Ba<sub>5</sub>Ga<sub>2</sub>Al<sub>3</sub>Pb [P-6m2, hexagonal] by r2SCAN → calculated VBM–CBM gap 0.00 eV
AgAuIn<sub>2</sub>S<sub>4</sub> [I-42m, tetragonal] by HSE06 → calculated VBM–CBM gap 0.78 eV
Sr<sub>2</sub>Y<sub>4</sub>Cu<sub>2</sub>Fe<sub>2</sub>O<sub>13</sub> [C2/c, monoclinic] by r2SCAN+U → calculated VBM–CBM gap 1.44 eV
Hf<sub>2</sub>TiNi<sub>2</sub>Pt<sub>2</sub>As<sub>4</sub> [Pm, monoclinic] by HSE06 → calculated VBM–CBM gap 0.00 eV
RhPd<sub>2</sub>Cu [P4/mmm, tetragonal] by HSE06 → calculated VBM–CBM gap 0.00 eV
K<sub>2</sub>CaMgH<sub>6</sub> [Fm-3m, cubic] by r2SCAN → calculated VBM–CBM gap 3.74 eV
Sn(BF<sub>4</sub>)I [C2/m, monoclinic] by r2SCAN+rVV10 → calculated VBM–CBM gap 3.52 eV
dichromium trisulfide [R-3c, rhombohedral] by HSE06 → calculated VBM–CBM gap 1.48 eV [experiment: Cr2S3 (phase not stated): band gap 0.9 eV (n-type)]